DFT results

HSE06 gives a Si vacancy with added 3 H near the interface of pseudomorphic Si0.75Ge0.25 on Si(001) (depth in Si = 3.4 Å, relative to interface 1) (remark: one site in one model; this method missed its lab check) an isotropic hyperfine coupling constant A_iso of the 29Si nucleus with the most spin density, charge state 0 of -284.1 MHz.

HSE06 predicts that a Si vacancy near the Si2N2O/Si(001) interface (depth 3.5 Å in Si (interface 2), site coordinated by 4 Si) (remark: one site in one model; the carrier is trapped on other atoms nearby; this method missed its lab check) has an isotropic hyperfine coupling constant A_iso of the 29Si nucleus with the most spin density, charge state -1 of -416.4 MHz.

HSE06 predicts that a Si vacancy near the interface of Si3N4 on Si(111) (4.6 Å into the Si from interface 1, at a site bonded to 4 Si) (remark: one site in one model; this method missed its lab check) has an isotropic hyperfine coupling constant A_iso of the 29Si nucleus with the most spin density, charge state +1 of -163.0 MHz.

HSE06 gives H interstitial near the interfaces of Hf0.5Zr0.5O2 on SiO2 on Si(001) (interface 1: SiO2/top Si(001) face, depth into amorphous SiO2: 0.7 Å, bonded neighbors: 2 Si (charge +1), 1 Si (charge -1)) (remark: one site in one model; its rebonding leaves an atom further out short of a bond; this method missed its lab check) an isotropic hyperfine coupling constant A_iso of the 29Si nucleus with the most spin density, charge state 0 of -310.6 MHz.